According to SevenNet-0 (machine-learned potential), neutral antisite N on the Zn sublattice (N_{Zn}) in ZnMn6GeN2 (space group P4/mmm) (relative to the pure elements, supercell of 40 atoms) has a formation energy of 0.69 eV.
At the MS0 level, a (11-20) slab of In4CuPt2 (space group R-3m) (10.7 Å thin film) shows a work function of 4.35 eV.
At the SCAN+rVV10 level, eta-Fe5Si3 shows a density of states within about 0.4 eV of the Fermi level of 0.692 states/eV per atom, a spin polarisation near the Fermi level of -60.92 % and a largest spin moment on one atom of 2.290 μB. Experimentally, Fe5Si3 (P63/mcm) has an ordered moment of 1.05 μB (Mn5Si3 type, for Fe, one of two inequivalent Fe sites).
At the HSE06 hybrid DFT level, BiGaNi2TiHf (space group Fdd2) shows a mean distance from Ti to its 10 nearest neighbours of 2.792 Å.
According to PET-OMAD-S (machine-learned potential), neutral antisite Mo on the Pt sublattice (Mo_{Pt}) in PtMo2Nb (space group P42/mmc) (relative to the pure elements, supercell of 32 atoms) has a formation energy of 0.96 eV.
According to HSE06 hybrid DFT, a neutral vacancy on the Te sublattice (V_{Te}) in FePTe (space group P21/c) (periodic cell with 36 atoms) (remark: doubtful: the run may have ended in a false, metastable or unconverged electronic or spin state) has a calculated widest gap near the Fermi level of 1.129 eV, a calculated gap between filled and empty levels of 1.129 eV, a net spin moment of the cell of 2 μB and a largest spin moment on one atom of 1.423 μB.
According to MACE-MPA-0+D3(BJ) (machine-learned potential), CdHgSeTe (space group Cm) has a volume of 32.5 Å³ per atom.
At the vdW-DF-cx level, a Zr dopant on a Hf site (Zr_{Hf}) in MoHfN (space group P4/nmm) (dopant: Zr, 25%) shows a density of states within about 0.4 eV of the Fermi level of 0.414 states/eV per atom.